Calculated properties

crystal	symmetry	theory	result
Ba₂Au₆ZnSi (barium gold zinc silicide)	Fm3̄m	r²SCAN	electric field gradient (EFG) Vzz at barium nuclei 0.00 ×10²¹ V/m²; electric field gradient (EFG) Vzz at zinc nuclei 0.00 ×10²¹ V/m²; electric field gradient (EFG) Vzz at silicon nuclei 0.00 ×10²¹ V/m²
La2YbS4	I-42d	r²SCAN	n(La 5d) per atom summed over filled states 1.8; n(La 4f) per atom summed over filled states 0.2; occupied La 4f band center relative to the valence band maximum -3.27 eV; n(Yb 5d) per atom summed over filled states 1.4; n(Yb 4f) per atom summed over filled states 13.8; occupied Yb 4f band center relative to the valence band maximum -0.07 eV
HgFrPo	Immm	r2SCAN+rVV10	splitting of the top two valence bands 0.91 eV
BaSr₂B₂O₆	C2/m	HSE06	theoretical lowest direct bandgap 4.68 eV; theoretical electronic band gap Eg with SOC included 4.68 eV